DFT results

| Compound | System | Functional | Remark | Result |
|---|---|---|---|---|
| ferroelectric Pca2_1 Hf0.5Zr0.5O2(001) film sandwiched between O-terminated RuO2(100) electrodes under short-circuit conditions | 8 cation planes thick, ordered alloy, rutile RuO2 strained to fit the film, abrupt single-domain model, polarization counted from cubic fluorite, with 1 O added for each outermost cation at its top interface, at the bottom electrode | LDA on r²SCAN+rVV10 geometries | the same calculation in r2SCAN+rVV10 missed its lab check; carriers spilled into the film in r2SCAN+rVV10, so barriers and fields reflect a pinned band edge, not the interface; sensitive to spin; includes any change in the interface's bonding | change in electron Schottky barrier height on polarization reversal (P away from minus toward the electrode) 1.42 eV |
| short-circuited Mo(110)/Pca2_1-HfO2(001)/Mo(110) heterostructure | 8 cation planes thick, bcc Mo strained to fit the film, abrupt single-domain model, polarization counted from cubic fluorite, with 1 O added for each outermost cation at its top interface, at the top electrode | r²SCAN+rVV10 | this method missed its lab check; includes any change in the interface's bonding | change in electron Schottky barrier height on polarization reversal (P away from minus toward the electrode) 0.42 eV; effective screening length of the electrodes 0.034 angstrom |
| ferroelectric Pca2_1 ZrO2(001) film sandwiched between Ti-terminated TiN(111) electrodes under short-circuit conditions | 8 cation planes thick, rock-salt TiN strained to fit the film, abrupt single-domain model, polarization counted from cubic fluorite, with 1/2 H added for each outermost cation at its top interface, at the top electrode | TASK on r²SCAN+rVV10 geometries | the same calculation in r2SCAN+rVV10 missed its lab check; a band edge is near the Fermi level in r2SCAN+rVV10, so carriers may spill into the film; electrons in the film probably pin an interface's barrier; includes any change in the interface's bonding | change in electron Schottky barrier height on polarization reversal (P away from minus toward the electrode) 0.00 eV |
| a shorted capacitor of polar (Pca21) HfO2 (001) between Ti-ended TiC(111) electrodes | 8 cation planes thick, rock-salt TiC strained to fit the film, abrupt single-domain model, polarization counted from cubic fluorite | TASK on r²SCAN+rVV10 geometries | the same calculation in r2SCAN+rVV10 missed its lab check; includes any change in the interface's bonding | change in electron Schottky barrier height on polarization reversal (P away from minus toward the electrode) 0.66 eV |
| shorted capacitor of wurtzite Al0.67Sc0.33N (0001) on Ti-ended TiN(111) and under W(110) | 8 cation planes thick, ordered alloy with zigzag chains of the rarer cation, rock-salt TiN and bcc W strained to fit the film, abrupt single-domain model, at the top electrode | PBEsol with a finer k-mesh on r²SCAN+rVV10 geometries | the same calculation in r2SCAN+rVV10 missed its lab check; the bottom electrode is strained by up to 5.6%; includes any change in the interface's bonding | change in electron Schottky barrier height on polarization reversal (P away from minus toward the electrode) -0.41 eV |
| metal-ferroelectric-metal stack of (111)-oriented Pca2_1 Hf0.5Zr0.5O2 and Pt(111) electrodes at zero bias | 6 cation planes thick, ordered alloy, fcc Pt strained to fit the film, abrupt single-domain model, polarization counted from cubic fluorite, with Ta in place of all the outermost cations and 1/2 O added for each outermost cation at its top interface, at the top electrode | TASK on r²SCAN+rVV10 geometries | the same calculation in r2SCAN+rVV10 missed its lab check; an electrode reconstructed; includes any change in the interface's bonding | change in electron Schottky barrier height on polarization reversal (P away from minus toward the electrode) -0.29 eV |
| short-circuited Ru(0001)/Pca2_1-ZrO2(111)/Ru(0001) heterostructure | 6 cation planes thick, hcp Ru strained to fit the film, abrupt single-domain model, polarization counted from cubic fluorite, with 1 O added for each outermost cation at its top interface, at the top electrode | LDA on r²SCAN+rVV10 geometries | the same calculation in r2SCAN+rVV10 missed its lab check; includes any change in the interface's bonding | change in electron Schottky barrier height on polarization reversal (P away from minus toward the electrode) 0.29 eV |
| shorted ferroelectric capacitor of (001)-oriented ZrO2 (space group Pca2_1) with LaO-terminated LaNiO3(001) electrodes | 8 cation planes, electrodes of cubic perovskite LaNiO3 strained to the film lattice, abrupt interfaces and one polar domain, P referenced to centrosymmetric cubic fluorite | spin-polarized r²SCAN+rVV10 on geometries relaxed without spin | the same calculation in r2SCAN+rVV10 missed its lab check; the electrode is strained by up to 5.7%; an electrode reconstructed; includes any change in the interface's bonding | change in electron Schottky barrier height on polarization reversal (P away from minus toward the electrode) 0.40 eV |
| a shorted capacitor of polar (Pca21) HfO2 (001) between Cu(111) electrodes | 8 cation planes thick, fcc Cu strained to fit the film, abrupt single-domain model, polarization counted from cubic fluorite | r²SCAN+rVV10 | this method missed its lab check; the electrode is strained by up to 5.3%; includes any change in the interface's bonding | change in electron Schottky barrier height on polarization reversal (P away from minus toward the electrode) -0.60 eV; effective screening length of the electrodes -0.044 angstrom |
| a shorted capacitor of polar (Pca21) Hf0.5Zr0.5O2 (001) between Ti-ended TiN(111) electrodes | 8 cation planes thick, ordered alloy, rock-salt TiN strained to fit the film, abrupt single-domain model, polarization counted from cubic fluorite, with 1/6 O added for each outermost cation at its top interface, at the top electrode | r²SCAN+rVV10 | this method missed its lab check; sensitive to spin; includes any change in the interface's bonding | change in electron Schottky barrier height on polarization reversal (P away from minus toward the electrode) 0.15 eV; effective screening length of the electrodes 0.013 angstrom |
| a shorted capacitor of polar (Pca21) Hf0.5Zr0.5O2 (001) between Ta-ended TaN(111) electrodes | 8 cation planes thick, ordered alloy, rock-salt TaN strained to fit the film, abrupt single-domain model, polarization counted from cubic fluorite, with 1/2 O removed and 1/2 N added for each outermost cation at its top interface, at the top electrode | LDA on r²SCAN+rVV10 geometries | the same calculation in r2SCAN+rVV10 missed its lab check; an electrode reconstructed; a band edge is near the Fermi level in r2SCAN+rVV10, so carriers may spill into the film; electrons in the film probably pin an interface's barrier; includes any change in the interface's bonding | change in electron Schottky barrier height on polarization reversal (P away from minus toward the electrode) 0.94 eV |
| short-circuited IrO2(101)/wz-ZnO(0001)/IrO2(101) heterostructure with each electrode terminated by its O plane | 8 cation planes thick, rutile IrO2 strained to fit the film, abrupt single-domain model | spin-polarized r²SCAN+rVV10 on geometries relaxed without spin | the same calculation in r2SCAN+rVV10 missed its lab check; sensitive to spin; a band edge is near the Fermi level in r2SCAN+rVV10, so carriers may spill into the film; includes any change in the interface's bonding | change in electron Schottky barrier height on polarization reversal (P away from minus toward the electrode) 0.87 eV |